* diarsenic trisulfide (As2S3), two-dimensional crystal, -2% in-plane uniaxial strain perpendicular to the shortest lattice vector: PBE+D4 theoretical direct band gap 2.233 eV
* LiBeAs (P4/nmm), +2.25% biaxial strain in the (110) plane: SevenNet-0 (machine-learned potential) strain energy 1.123 meV/atom, average in-plane normal stress (+ tensile, − compressive) 0.558 GPa
* PbZr4Hf3 (Pmm2): MACE-MPA-0 (machine-learned potential) (remark: without LO-TO splitting) highest-frequency Γ mode without LO–TO splitting 126 cm^-1
* Y3GaN4 (P-43m): PBE theoretical direct band gap 0.423 eV
* In4AlSb5 (R3m): PBE formation energy -0.1 eV atom⁻¹
* Ge2Al2O5 (P-3m1): LDA volume per atom 11 Å³/atom
* SnInAg (Amm2): r2SCAN (remark: doubtful) electronic density of states near the Fermi level (within about 0.2 eV) 0.333 states/eV per atom
* Ni3Ir3GeSi2 (P-6): PBE cell parameter a 6.008 Å, unit-cell parameter c 3.692 Å, theoretical density 12.68 g/cm³, mean NN distance 2.350 Å, distance from iridium to the closest atom in its first coordination shell 2.422 Å, longest Ir bond length in the first coordination shell 2.987 Å
* lutetium orthotantalate (LuTaO4) (P2/c): PBE theoretical direct band gap 4.419 eV
* SnSiC2 (P3m1), P3m1 site ordering, fraction of unlike pairs = 12%: HSE06 (remark: doubtful: it includes the strain energy of another functional's geometry) total energy minus that of the P3m1 configuration in which 25% of pairs are unlike 6.504 meV/atom
* SnSrCSe (R3m), pressure: 2 GPa: PET-OMat-S (machine-learned potential) volume per atom 28 Å³/atom
* In2Cu2SSe3 (C2), +3% equibiaxial strain in (100): LDA cell parameter a 12.33 Å, unit-cell edge length b 5.804 Å, unit-cell parameter c 5.814 Å, theoretical density 5.659 g/cm³, mean NN distance 2.367 Å, distance from selenium to the closest atom in its first coordination shell 2.391 Å
* CaCdMg2S4 (Cm): PBEsol hole eff. mass (directional harmonic avg.) 1.611 mₑ
* GeSi4 (R-3m), uniaxial [1-100] strain of +1.5%: PBE volume per atom 21 Å³/atom
* NiIrGeSi (Pm): LDA electronic density of states near the Fermi level (within about 0.2 eV) 0.347 states/eV per atom
* GaInTe2 (P-6m2), +0.8% equibiaxial strain in (0001): PET-OMAD-S+D3(BJ) (machine-learned potential) strain energy 0.953 meV/atom, average in-plane normal stress (+ tensile, − compressive) 0.611 GPa
* NiCo2Mo (Pmm2): PBE formation energy 0.1 eV atom⁻¹
* Ga3AsP2O12 (C2): r2SCAN distance from oxygen to the closest atom in its first coordination shell 1.532 Å, longest O bond length in the first coordination shell 1.834 Å
* Os3V3GeSi2 (Ima2): PBE maximum local spin moment 1.160 Bohr magnetons
* IrRu5MoW (Amm2): r2SCAN formation energy -0.1 eV atom⁻¹
* TaTiO4 (Pmn2_1): PBE volume per atom 11 Å³/atom
* HfZrO4 (P-4m2), pressure: 3 GPa: HSE06@PBE theoretical electronic band gap 6.3 eV
* PbTiBa2O6 (P4/mmm), pressure: 15 GPa: revPBE theoretical direct band gap 1.003 eV
* Al2GaInN4 (P3m1), biaxially strained by +2% in the (0001) plane, cell otherwise fixed: PBE mean NN distance 1.962 Å, distance from aluminum to the closest atom in its first coordination shell 1.895 Å, longest Al bond length in the first coordination shell 1.993 Å
* InGaAlN3 (Cm), -2.4% biaxial strain in the (010) plane: PET-OMat-S (machine-learned potential) strain energy 14.34 meV/atom, average in-plane normal stress (+ tensile, − compressive) -7.550 GPa
* CdTi2Si (P4/mmm): PBE+rVV10L electronic density of states near the Fermi level (within about 0.4 eV) 0.770 states/eV per atom
* Sb2S3 (C2/m): PBE+D4 formation energy -0.3 eV atom⁻¹; vs lab value: Sb2S3 (Pnma): formation enthalpy = -141.8 kJ/mol (298 K)
* zinc telluride (ZnTe) (P6_422): PBEsol wavenumber of the lowest-lying optical phonon at the Brillouin zone centre (negative if imaginary) 52.82 cm^-1
* Ca3NAs (Pm-3m): PBEsol theoretical electronic band gap 0.6 eV
* Zr2S3Se, two-dimensional crystal: PBEsol formation energy -1.5 eV atom⁻¹
* In2ScBN4 (P3m1): r2SCAN (remark: without LO-TO splitting) highest-frequency Γ mode without LO–TO splitting 1151 cm^-1
* H2Mg2SiO5 (Imm2), -1% equibiaxial strain in (001): MACE-MPA-0+D3(BJ) (machine-learned potential) volume per atom 12 Å³/atom